Q: What does hybrid DFT (HSE06) give for a substitutional Be dopant in diamond (C)?
A: The nearest-neighbour Be–C distance, charge state -2 is 1.64 Å and the Be displacement from the ideal lattice site, charge state -2 is 0.00 Å.

Q: What does DFT (r2SCAN) give for a Be-on-Si substitution in 4H-SiC (substitutional site 2b, coordination number 4 with C ligands, mean bond length at the site 1.89 Å)?
A: The nearest-neighbour Be–C distance, charge state -1 is 1.84 Å and the Be displacement from the ideal lattice site, charge state -1 is 0.18 Å.